Q: What does ωB97M-V/SMD//B3LYP-D4 with no outer waters give for the aqueous species Hg(SO$_4$)(OH)(H$_2$O)$_2$⁻ (distorted seesaw, singlet, ligand bound by 1 sulfuryl O; ligand, in any protonation state: sulfate)?
A: The E$_{HOMO}$ is -10.054 eV, the E$_{LUMO}$ (possibly a diffuse state) is 0.231 eV, the implicit solvation energy is -309.2 kJ/mol and the dipole moment relative to the centre of mass is 12.07 D.

Task: estimate the ωB97M-V/SMD//B3LYP-D4 with no outer waters result for [Ge(C$_6$H$_4$NO$_2$)(OH)$_5$]²⁻(aq) (octahedral, singlet, ligand bound by 1 carboxyl O; ligand, in any protonation state: picolinate).
Answer: E$_{HOMO}$ -9.551 eV, E$_{LUMO}$ (possibly a diffuse state) 0.762 eV, implicit solvation energy -890.3 kJ/mol and dipole moment relative to the centre of mass 19.03 D

Task: estimate the ωB97M-V/SMD//B3LYP-D4 with no outer waters result for [Sn(C$_2$H$_8$N$_2$)(OH)]⁺(aq) (distorted trigonal pyramidal, singlet, ligand bound by 2 amine N; ligand, in any protonation state: ethylenediamine).
Answer: E$_{HOMO}$ -9.200 eV, E$_{LUMO}$ (possibly a diffuse state) 0.740 eV, implicit solvation energy -280.2 kJ/mol and dipole moment relative to the centre of mass 6.21 D

Task: estimate the ωB97M-V/SMD//B3LYP-D4 with no outer waters result for aqueous [Sb(C4H4O6)(OH)4]⁻ (octahedral, singlet, ligand bound by 1 alcohol O and 1 carboxyl O, protonated at alcohol O and carboxyl O; ligand, in any protonation state: L-tartrate).
Answer: E$_{HOMO}$ -10.080 eV, E$_{LUMO}$ (possibly a diffuse state) 0.315 eV, implicit solvation energy -281.1 kJ/mol and dipole moment relative to the centre of mass 9.02 D

Q: What does ωB97M-V/SMD//B3LYP-D4 with no outer waters give for [Bi(C$_6$H$_6$O$_7$)(H$_2$O)$_5$]⁺(aq) (distorted dodecahedral, singlet, ligand bound by 1 alcohol OH and 2 carboxyl O, protonated at carboxyl O and coordinated alcohol O; ligand, in any protonation state: citrate)?
A: The E$_{HOMO}$ is -10.135 eV, the E$_{LUMO}$ (possibly a diffuse state) is 0.526 eV, the implicit solvation energy is -493.4 kJ/mol and the dipole moment relative to the centre of mass is 22.62 D.

Q: What does ωB97M-V/SMD//B3LYP-D4 with no outer waters give for the aqueous species Pd(SO$_4$)(OH)(H$_2$O)$_2$⁻ (square planar, singlet, ligand bound by 1 sulfuryl O; ligand, in any protonation state: sulfate)?
A: The E$_{HOMO}$ is -9.511 eV, the E$_{LUMO}$ (possibly a diffuse state) is 0.187 eV, the implicit solvation energy is -395.6 kJ/mol and the dipole moment relative to the centre of mass is 19.69 D.

Task: estimate the ωB97M-V/SMD//B3LYP-D4 with no outer waters result for the dication [Ru(C$_3$H$_4$N$_2$)$_2$(H$_2$O)$_4$]²⁺ in water (octahedral, singlet, ligand bound by 2 ring N, protonated at ring N ×2; ligand, in any protonation state: imidazole).
Answer: E$_{HOMO}$ -7.842 eV, E$_{LUMO}$ (possibly a diffuse state) 0.523 eV, implicit solvation energy -749.6 kJ/mol and dipole moment relative to the centre of mass 4.02 D

Task: estimate the ωB97M-V/SMD//B3LYP-D4 with no outer waters result for [Ga(C$_2$H$_8$N$_2$)$_3$]3+ (solvent: water) (octahedral, singlet, ligand bound by 6 amine N; ligand, in any protonation state: ethylenediamine).
Answer: E$_{HOMO}$ -10.837 eV, E$_{LUMO}$ (possibly a diffuse state) 0.535 eV, implicit solvation energy -1667.5 kJ/mol and dipole moment relative to the centre of mass 0.04 D

Q: What does ωB97M-V/SMD//B3LYP-D4 with no outer waters give for [Ba(C$_6$H$_5$O$_2$)(H$_2$O)$_8$]⁺(aq) (capped square antiprismatic, singlet, ligand bound by 1 phenolic O, protonated at phenolic O; ligand, in any protonation state: catecholate)?
A: The E$_{HOMO}$ is -7.488 eV, the E$_{LUMO}$ (possibly a diffuse state) is 0.286 eV, the implicit solvation energy is -362.3 kJ/mol and the dipole moment relative to the centre of mass is 16.95 D.

Q: What does ωB97M-V/SMD//B3LYP-D4 with no outer waters give for the aqueous species Ni(H$_2$PO$_4$)$_3$(H$_2$O)$_3$⁻ (octahedral, triplet, ligand bound by 3 phosphoryl O, protonated at phosphoryl O ×6; ligand, in any protonation state: phosphate)?
A: The E$_{HOMO}$ is -10.129 eV, the E$_{LUMO}$ (possibly a diffuse state) is 0.626 eV, the implicit solvation energy is -362.3 kJ/mol and the dipole moment relative to the centre of mass is 17.71 D.

Task: estimate the ωB97M-V/SMD//B3LYP-D4 with no outer waters result for the dication [Ni(C$_6$H$_{18}$N$_4$)(H$_2$O)$_2$]²⁺ in water (octahedral, triplet, ligand bound by 4 amine N; ligand, in any protonation state: triethylenetetramine).
Answer: E$_{HOMO}$ -9.063 eV, E$_{LUMO}$ (possibly a diffuse state) 0.647 eV, implicit solvation energy -771.9 kJ/mol and dipole moment relative to the centre of mass 4.17 D

Q: What does ωB97M-V/SMD//B3LYP-D4 with no outer waters give for aqueous [Sn(H2PO4)2(OH)2(H2O)2] (octahedral, singlet, ligand bound by 2 phosphoryl O, protonated at phosphoryl O ×4; ligand, in any protonation state: phosphate)?
A: The E$_{HOMO}$ is -11.017 eV, the E$_{LUMO}$ (possibly a diffuse state) is 0.133 eV, the implicit solvation energy is -227.1 kJ/mol and the dipole moment is 20.61 D.